First-principles data

When ScFeGa2 (Pnma, #62) is calculated with r2SCAN, the occupation n_4p per Ga atom is 2.5 and the Ga 4p-band center vs. EF (occupied states) is -3.19 eV.
When MgMn2F6 (R-3, #148) is calculated with r²SCAN+U shifted to the HSE06 gap, the long-wavelength index of refraction is 1.39, the high-frequency dielectric constant is 1.92, the refractive index at 589 nm is 1.39, the optical birefringence (λ → ∞) is 0.001, the birefringence (λ = 589 nm) is 0.001 and the Abbe number Vd is 82.
When BiNb3Te3 (P63/m, #176) is calculated with r²SCAN+rVV10, the mean imaginary part of the interband dielectric function from 800 to 2500 nm is 18.
When Ba3SrMg3 (Cmmm, #65) is calculated with r2SCAN, the magnetic moment is 0.00 μB/atom.
When K2LiPO4 (C2/m, #12) is calculated with r2SCAN, the formation enthalpy is -2.48 eV per atom.
We ran r²SCAN+rVV10 on CaSnSeS (Pmm2, #25) and found that its electric field gradient Vzz at Se is 14.5 ×10²¹ V/m², its EFG asymmetry (Se) is 0.10, its electric field gradient Vzz at S is -6.38 ×10²¹ V/m², its EFG asymmetry (S) is 0.30, its magnitude of e²qQ/h at the S site is 10.7 MHz and its max. NQR freq. (S) is 5.43 MHz.
We ran HSE06 on Rb3K3MgBr8 (R-3m, #166) and found that its computed bandgap energy is 5.31 eV.
When Fr2NbBr4Cl2 (I4/mmm, #139) is calculated with r²SCAN+rVV10 shifted to the HSE06 gap, the computed offset of the absorption onset above the band gap is 0.20 eV, the direct absorption edge (α = 10 μm⁻¹) is 3.00 eV, the direct absorption coefficient at 589 nm is 0.085 per μm and the ideal solar conversion efficiency of a 0.5 micron thick PV cell without phonon-assisted absorption is 4.4 %.
When K2MnHf3S8 (R3m, #160) is calculated with r²SCAN+rVV10, the average Bader charge of K is 0.84 e, the average Bader charge of Mn is 1.29 e, the average Bader charge of Hf is 2.27 e and the average Bader charge of S is -1.22 e.
We ran r²SCAN+U on MnCrF5 (C2/c) and found that its first-neighbor distance r(Cr–F) is 1.89 Å and its first-neighbor distance r(Mn–F) is 2.02 Å.
When NiPtF6 (R-3, #148) is calculated with r²SCAN+U, the effective density of states at the valence band edge at 300 K is 4.1e+20 per cm³, the spacing between the uppermost valence band and the next one of like spin is 0.00 eV and the absolute VBM↑–VBM↓ separation is 0.06 eV.
We ran r2SCAN on Mg5Pt (Pmma, #51) and found that its average Bader charge of Mg is 0.94 e and its average Bader charge of Pt is -4.71 e.